Simulation summary

crystal & system & theory & remark & result \\
\hline
TiSi$_{2}$O$_{6}$ in the amorphous state & one CO molecule & rev-vdW-DF2 on r2SCAN+rVV10 geometries & not checked against measurements; a learned potential made the glass; in some cells counted from a lower form of the glass & barrier to diffusion (highest point of the easiest path through the glass, relative to the lowest site, median over 5 cells) 1.43 eV \\
Hf$_{2}$Si$_{2}$O$_{5}$N$_{2}$ in the amorphous state & one He atom & PBE0-D3(BJ) on r2SCAN+rVV10 geometries & not checked against measurements; a learned potential made the glass; in some cells a structure isn't fully relaxed & barrier to diffusion (highest point of the easiest path through the glass, relative to the lowest site, median over 5 cells) 0.83 eV \\
Si$_{28}$B$_{24}$N$_{54}$C$_{8}$H$_{10}$ model of amorphous SiBCN with 8 at.% hydrogen & one NO molecule, at one cell's bottleneck, in a ring of 5 Si, 2 B and 7 N atoms, centred 1.27 Å from the nearest atom of the undisturbed glass, closest contact N to H 2.08 Å & r2SCAN on r2SCAN+rVV10 geometries & not checked against measurements; the glass is a bond-switching model; the search can miss sites where the gas takes an electron or reacts; for the intact gas, which may also react with the glass; a structure isn't fully relaxed; another electronic state may be lower & barrier to diffusion (highest point of the easiest path through the glass, relative to the lowest site) 1.20 eV \\
GeSe$_{2}$ in the amorphous state & one NH3 molecule, at one cell's bottleneck, centred 2 Å from the nearest atom of the undisturbed glass, closest contact H to Se 2.40 Å & r2SCAN on r2SCAN+rVV10 geometries & not checked against measurements; a learned potential made the glass; a lower path may be missing; counted from a lower form of the glass; the top is approximate, as no saddle converged & barrier to diffusion (highest point of the easiest path through the glass, relative to the lowest site) 0.98 eV \\
Y$_{2}$O$_{3}$ in the amorphous state & one N2 molecule & r2SCAN on r2SCAN+rVV10 geometries & not checked against measurements; a learned potential made the glass; in some cells the gas is partly an ion, which semilocal DFT favours, or a lower path may be missing, or counted from a lower form of the glass, or one of the path's saddles is unconfirmed, so the barrier may be too low & barrier to diffusion (highest point of the easiest path through the glass, relative to the lowest site, median over 5 cells) 2.51 eV \\
Al$_{2}$SiO$_{5}$ in the amorphous state & one Kr atom & r2SCAN on r2SCAN+rVV10 geometries & not checked against measurements; a learned potential made the glass; in some cells counted from a lower form of the glass, or one of the path's saddles is unconfirmed, so the barrier may be too low & barrier to diffusion (highest point of the easiest path through the glass, relative to the lowest site, median over 5 cells) 3.53 eV \\